Calculated properties

Task: estimate the PBEsol on r²SCAN geometries result for F on N's site (in the electrode's outer plane; nearest its centre are F at 0.0 Å, Ti at 2.2 Å and Ti at 2.3 Å) in a stack of (010)-oriented monoclinic ZrO$_2$ between two (001)-oriented TiN electrodes with O added at an areal density of 5.5 nm⁻² (remark: atoms' shifts narrowly missed their lab check; one small model of the interface).
Answer: defect-induced Ti 2p BE shift in the initial-state approximation (one atom, 2.2 Å from the defect center) -0.09 eV, defect-induced Ti 2p BE shift in the initial-state approximation (one atom, 2.3 Å from the defect center) -0.10 eV, defect-induced ΔE$_B$(Ti 2p) (initial state, averaged over 2 atoms 2.4 Å from the defect center, lower of 2 distinct values there) -0.21 eV, defect-induced ΔE$_B$(Ti 2p) (initial state, one atom 2.4 Å from the defect center, higher of 2 distinct values there) 0.00 eV, initial-state ΔBE(O 1s) due to the defect (single atom, lower ΔBE of 2 site types 2.8 Å from defect center) -0.25 eV and defect-induced ΔE$_B$(O 1s) (initial state, one atom 2.8 Å from the defect center, higher of 2 distinct values there) -0.06 eV